{"compound": "AgLi5Cl6", "space_group": "C2/m", "method": "r²SCAN shifted to the HSE06 gap", "onset of direct absorption at 1 per μm [eV]": 6.18, "theoretical onset above band gap [eV]": 0.94, "onset of direct absorption at 10 per μm [eV]": 7.05, "direct absorption at 589 nm [per μm]": 0.00, "efficiency of an ideal solar cell 0.5 μm thick by direct absorption [%]": 0.0}
{"compound": "AuLiF6", "space_group": "R-3", "method": "r2SCAN", "mean Bader charge (Li) [e]": 0.93, "mean Bader charge (Au) [e]": 2.25, "mean Bader charge (F) [e]": -0.53}
{"compound": "In4Pt13Sc6", "space_group": "Im-3m", "method": "r2SCAN", "interband ε2 (0.5 eV)": 51, "interband ε2 (0.75 eV)": 43, "interband ε2 (1 eV)": 32, "interband ε2 (1.25 eV)": 22, "interband ε2 (1.5 eV)": 19, "interband ε2 (2 eV)": 23}
{"compound": "V2O3F3", "space_group": "P1", "method": "r²SCAN+U", "mean Bader charge (V) [e]": 2.34, "mean Bader charge (O) [e]": -0.86, "mean Bader charge (F) [e]": -0.70}
{"compound": "CdNa2O2", "space_group": "P21/c", "method": "r2SCAN", "mean Bader basin volume (Na) [Å³]": 9.3, "mean Bader basin volume (Cd) [Å³]": 19.1, "mean Bader basin volume (O) [Å³]": 19.0}
{"compound": "AlCuNiTi", "space_group": "F-43m", "method": "r2SCAN", "shear modulus [GPa]": 71.5, "Young's modulus [GPa]": 188, "Poisson ratio": 0.31, "density [g/cm³]": 6.35, "hydrostatic bulk modulus [GPa]": 166, "universal anisotropy index": 1.6}
{"compound": "AgCa2", "space_group": "P-62m", "method": "r2SCAN", "interband ε2 (0.5 eV)": 51, "interband ε2 (0.75 eV)": 47, "interband ε2 (1 eV)": 37, "interband ε2 (1.25 eV)": 23, "interband ε2 (1.5 eV)": 14, "interband ε2 (2 eV)": 6.8}
{"compound": "SnP4O12", "space_group": "C2/c", "method": "r2SCAN", "theoretical least direct gap [eV]": 3.91, "theoretical band gap with spin-orbit coupling [eV]": 3.85}
{"compound": "RhV4", "space_group": "C2/m", "method": "r2SCAN", "elastic constant (C11) [GPa]": 351, "elastic constant (C12) [GPa]": 192, "elastic constant (C13) [GPa]": 136, "elastic constant (C22) [GPa]": 322, "elastic constant (C23) [GPa]": 158, "elastic constant (C33) [GPa]": 349}
{"compound": "LaHfSbO6", "space_group": "P-31c", "method": "r2SCAN", "elastic constant (C11) [GPa]": 264, "elastic constant (C12) [GPa]": 130, "elastic constant (C13) [GPa]": 94.9, "elastic constant (C33) [GPa]": 152, "elastic constant (C44) [GPa]": 58.4, "elastic constant (C15) [GPa]": 20.1}
{"compound": "TaFeZn", "space_group": "R-3m", "method": "r2SCAN", "states at the Fermi level per eV per atom of its element (Ta 5d)": 0.76, "states at the Fermi level per eV per atom of its element (Fe 3d)": 0.43, "states at the Fermi level per eV per atom of its element (Zn 3d)": 0.015}
{"compound": "YFe2Si2B", "space_group": "P4/mmm", "method": "r2SCAN", "elastic constant (C11) [GPa]": 309, "elastic constant (C12) [GPa]": 86.4, "elastic constant (C13) [GPa]": 54.1, "elastic constant (C33) [GPa]": 317, "elastic constant (C44) [GPa]": 89.2, "elastic constant (C66) [GPa]": 33.7}
{"compound": "Ca10CO27P6", "space_group": "P1", "method": "r2SCAN", "electrons per atom (filled shells, C 2p)": 1.4, "band centre from the valence band top (filled shells, C 2p) [eV]": -5.95, "electrons per atom (filled shells, P 3p)": 1.0, "band centre from the valence band top (filled shells, P 3p) [eV]": -4.88, "electrons per atom (filled shells, O 2p)": 5.1, "band centre from the valence band top (filled shells, O 2p) [eV]": -2.58}
{"compound": "CoSrF6", "space_group": "C2/m", "method": "r²SCAN+U", "mean spins with what they induce (Co) [μB]": 1}
{"compound": "Au5AgPd6", "space_group": "Cmmm", "method": "r2SCAN", "reflectance (450 nm) [%]": 52, "reflectance (550 nm) [%]": 60, "reflectance (633 nm) [%]": 65, "reflectance (650 nm) [%]": 65}
{"compound": "CuPd6Sb", "space_group": "C2/m", "method": "r2SCAN", "quadrupole coupling size (Sb) [MHz]": 77.3, "highest NQR line (Sb) [MHz]": 22.5}
{"compound": "BiAgF5", "space_group": "C2/c", "method": "r2SCAN", "mean Bader basin volume (Ag) [Å³]": 16.8, "mean Bader basin volume (Bi) [Å³]": 16.9, "mean Bader basin volume (F) [Å³]": 16.6}
{"compound": "IrH2F6", "space_group": "P21/c", "method": "r²SCAN+rVV10 shifted to the HSE06 gap", "refractive index at 589 nm (along b)": 1.65, "refractive index at 589 nm (at 55° from c)": 1.66, "refractive index at 589 nm (at 31° from a)": 1.92}
{"compound": "FeScO2Cl2", "space_group": "Pmm2", "method": "r²SCAN+U+rVV10", "net moment [μB/atom]": 0.0}
{"compound": "PbSrTe2", "space_group": "P4/mmm", "method": "r²SCAN+rVV10 shifted to the HSE06 gap", "theoretical onset above band gap [eV]": 0.14, "onset of direct absorption at 10 per μm [eV]": 1.97, "direct absorption at 589 nm [per μm]": 22, "efficiency of an ideal solar cell 0.5 μm thick by direct absorption [%]": 27.3}
{"compound": "SrCo3P2", "space_group": "C2/m", "method": "r2SCAN", "states at the Fermi level per eV per atom of its element (Sr 4d)": 0.17, "states at the Fermi level per eV per atom of its element (Co 3d)": 0.52, "states at the Fermi level per eV per atom of its element (P 3p)": 0.15}
{"compound": "In6Pd4Ca", "space_group": "I-42m", "method": "r2SCAN", "states at the Fermi level [per eV per atom]": 0.52}
{"compound": "ordered Sr0.75Ca0.25Se", "space_group": "P4/mmm", "method": "HSE06", "theoretical least direct gap [eV]": 3.02, "theoretical band gap with spin-orbit coupling [eV]": 2.88, "theoretical least direct gap with spin-orbit coupling [eV]": 2.88}
{"compound": "Sn5AsP4", "space_group": "Immm", "method": "r2SCAN", "states at the Fermi level [per eV per atom]": 0.30}
{"compound": "Al9Co2Mg", "space_group": "P6/mmm", "method": "r2SCAN", "permittivity at 633 nm (ε1)": 12, "permittivity at 633 nm (ε2)": 25}
{"compound": "Ir2TiMg2", "space_group": "Cmmm", "method": "r2SCAN", "interband ε2 (0.5 eV)": 32, "interband ε2 (0.75 eV)": 23, "interband ε2 (1 eV)": 16, "interband ε2 (1.25 eV)": 17, "interband ε2 (1.5 eV)": 23, "interband ε2 (2 eV)": 28}
{"compound": "Cu5La2Ge3", "space_group": "Ibam", "method": "r2SCAN", "volume [Å³/atom]": 18}
{"compound": "KC8", "space_group": "Fddd", "method": "r2SCAN", "resistivity times mean free path along worst axis [×10⁻¹⁶ Ω m²]": 182}
{"compound": "Ca4Pd3Ag2", "space_group": "C2/m", "method": "r2SCAN", "width of hyperbolic range [eV]": 0.00, "mean interband ε2 from 800 to 2500 nm": 27}
{"compound": "BiLi4Cs2As", "space_group": "Pmm2", "method": "r²SCAN+rVV10", "hole mass (along a) [m_e]": 0.17, "hole mass (along b) [m_e]": 0.87, "hole mass (along c) [m_e]": 14}
{"compound": "CeBaLiTe3", "space_group": "Cmcm", "method": "r²SCAN+rVV10", "largest spin moment within a sphere [μB]": 1.04, "best other order less best altermagnet [meV per magnetic atom]": -0.7}
{"compound": "Sc3MgFe", "space_group": "Pmma", "method": "r2SCAN", "electrons per atom (filled shells, Sc 3d)": 2.0, "band centre from the Fermi level (filled shells, Sc 3d) [eV]": -1.25, "electrons per atom (filled shells, Fe 3d)": 6.9, "band centre from the Fermi level (filled shells, Fe 3d) [eV]": -1.92}